| formula | space group | lab value | functional | compression modulus [GPa] |
|---|---|---|---|---|
| InPSe2S2 | C2, No. 5 | - | r2SCAN+rVV10 | 25 |
| Zr4MoIn3 | P4/mmm, No. 123 | - | DFT (r2SCAN) | 106 |
| Na2Ca3Br6Cl2 | R-3m, No. 166 | - | r2SCAN+rVV10 | 19 |
| Ta2Fe3Ge | P63/mmc | - | DFT (r2SCAN) | 191 |
| CaY2Cu2AgIn3 | Amm2, No. 38 | - | DFT (r2SCAN) | 71 |
| zinc-blende gallium bismide | - | - | r2SCAN+rVV10 | 45 |
| Sr2CuO4 | I4/mmm, No. 139 | - | DFT (r2SCAN) | 121 |
| RuGe2 | C2/m | - | DFT (r2SCAN) | 158 |
| Mg8NiIn2 | Immm, No. 71 | - | DFT (r2SCAN) | 47 |
| MnSeS | R3m | - | r2SCAN+rVV10 | 36 |
| V4GeC2S | P-6m2 | - | DFT (r2SCAN) | 199 |
| FeScF6 | R-3, No. 148 | - | r2SCAN+U | 16 |
| CaAu4Zn2 | I4/mmm | - | DFT (r2SCAN) | 106 |
| LaYRhGe | Amm2, No. 38 | - | DFT (r2SCAN) | 78 |
| SrCa6Mg2 | C2/m, No. 12 | - | DFT (r2SCAN) | 20 |
| FrLiS | P4/nmm | - | r2SCAN+rVV10 | 24 |
| Er10Mn13C18 | I-43m, No. 217 | - | DFT (r2SCAN) | 151 |
| Zr3PdIn4 | P4/mmm, No. 123 | - | DFT (r2SCAN) | 107 |
| Sc2Au2Bi | P4/mbm | - | DFT (r2SCAN) | 94 |
| HfRh2Ir | P4/mmm, No. 123 | - | DFT (r2SCAN) | 259 |
| Bi4V2O11 | Cm, No. 8 | - | DFT (r2SCAN) | 51 |
| PrNi2B2C | I4/mmm, No. 139 | - | DFT (r2SCAN) | 180 |
| antiperovskite Mn3SnN | - | - | DFT (r2SCAN) | 90 |
| V2O3 (vanadium trioxide) | P-1, No. 2 | V2O3 (karelianite, corundum type, R-3c): bulk modulus = 175 GPa (300 K) | r2SCAN+U | 192 |